{"compound": "a-InGaZnO4 (cooling rate 3 K/ps)", "system": "In atom (bonded to 5 O; to 6 O without the defect; 2.32 Å from the defect) at an O vacancy holding one H (charge +1; as H on metal; the missing O was bonded to 3 In; nearest metals In at 1.9 Å, In at 2.2 Å, In at 2.3 Å, Ga at 2.9 Å and Ga at 3.5 Å)", "method": "LAK on r2SCAN geometries", "remark": "such values missed their lab check, which had only other elements; a learned potential made the glass", "C_Q(¹¹⁵In) [MHz]": 191}